Simulation summary

binary-encounter-Bethe (BEB) theory on G0W0 levels//ωB97X-D3(BJ) run on gaseous thd, name: the neutral radical of the 2,2,6,6-tetramethyl-3,5-heptanedionato ligand (remark: this method missed its lab check) finished: peak total electron-impact ionisation cross-section = 31.8 Å²
LDA on r²SCAN+rVV10 geometries run on free-standing GeO2 in the rutile structure (P42/mnm, (101) slab, thickness = 6 cation layers), double-sided adsorption, 5 HF per side per (2×1) cell of 46 Å² (remark: not checked against measurements) finished: specific surface energy (mean of both faces, relative to the crystal and free HF at 0 K) = -1.3 J m-2, formation energy from bulk rutile (P42/mnm) and free HF molecules at 0 K = -318.4 meV per cation, integral adsorption energy per HF, starting from the uncovered film (negative for exothermic uptake) = -1.888 eV
r²SCAN+rVV10 run on shorted PbZr0.5Ti0.5O3-based FeCAP (P4mm phase, (001) orientation) with Ni(001) electrodes, 16 cation planes thick, ending in (Zr,Ti)O2 below and PbO above, ordered alloy, fcc Ni strained to fit the film, single domain, polarized away from the top interface, at the interface that the polarization points toward (remark: not checked against measurements; an interface reacted) finished: interplanar distance from the film's interfacial cation layer to the nearest electrode plane = 1.91 Å, Δz_buckling (first electrode layer) = 0.58 Å, σ_Bader (electrode half next to the interface) = -0.19 e/nm², mean magnetic moment in the electrode's first plane = 0.68 μB, mean Bader charge q_Bader of the film's outermost O = -1.26 e, z(outermost O) − z(outermost cations) in the film (z pointing outward) = -0.21 Å
rev-vdW-DF2 run on Ru(acac)2(CO)2 adsorbed on Al-terminated RuAl(100) precovered with 2.5 CH3 per nm², 1.61 nm² cell, acac: acetylacetonate finished: total net Bader charge summed over the adsorbate atoms = -3.35 e, adsorption-induced work function shift Δφ = 0.18 eV, top harmonic vibrational frequency of the adsorbed species = 3079 cm⁻¹